First-principles data

We ran r²SCAN+SOC on SrInSn4 (Immm) and found that its calculated band gap is 0.0 eV.

We ran LAK on BeZnGe2N4 (Aem2) and found that its calculated band gap is 3.0 eV.

We ran PBEsol+DMFT on Sn2Cr3S8 (C2/m) (cell parameters taken from Sn2Cr3Se8) and found that its calculated band gap is 0.0 eV.

We ran MS0 on CaPS3 (R-3) (+3% strain applied along the [1-100] axis) and found that its calculated band gap is 3.4 eV.

When OsTlI6 (R-3m) is calculated with HLE17, the calculated band gap is 0.0 eV.

When ZnAs2 (P-3m1) is calculated with DFT-PBEsol, the calculated band gap is 0.0 eV. When ZnAs2 (P21/c) is measured, the band gap is 0.92 eV.

When TiPdGe (Pnma) (pressurized to 20 GPa) is calculated with SCAN, the calculated band gap is 0.0 eV.

When CrPt2Cd (P4/mmm) (+1.2% strain applied along the [110] axis) is calculated with DFT-HSE06, the calculated band gap is 0.0 eV.

We ran RS-DDH on C24H18NPS (P-1) and found that its calculated band gap is 4.9 eV.

We ran HISS on Sr5Ag (P4/mmm) (+1% biaxial strain in the (100) plane) and found that its calculated band gap is 0.0 eV.

We ran v2-sregTM on Ni2PdCuSn4 (P-3m1) and found that its calculated band gap is 0.0 eV.

We ran DFT-r2SCAN on LaMnP2 (R-3m) (cell parameters taken from LaTiP2) and found that its calculated band gap is 0.0 eV.

When In3AlGa2As3Sb3 (P31m) is calculated with DFT-HSE06, the calculated band gap is 0.5 eV.

We ran DFT-HSE06 on Ag2HfSO6 (Fm-3m) and found that its calculated band gap is 3.8 eV.

We ran DFT-HSE06 on TiCo2As2 (P-3m1) and found that its calculated band gap is 0.0 eV.

When SnSi2O6 (C222) (P2-ordered, unlike-pair fraction 33%) is calculated with DFT-HSE06 (remark: doubtful: a label or description may not fit the structure that was computed), the calculated band gap is 4.6 eV.